Calculated properties

According to HSE06, substitutional Pt complexed with substitutional C in silicon (charge -1, spin 1/2, about Cs symmetry, nucleus: Si with 4 Si at 2.35 to 2.37 Å, 5.96 Å from the atom with the most spin, mean of 2 alike) (remark: the isotropic part lacks core polarization) has a ²⁹Si HFC A$_{xx}$ (principal value of smallest magnitude) of -20.2 MHz, an intermediate-magnitude principal value of the ²⁹Si hyperfine tensor of -20.7 MHz and a ²⁹Si HF tensor principal value A$_{ii}$ (largest in magnitude) of -27.0 MHz.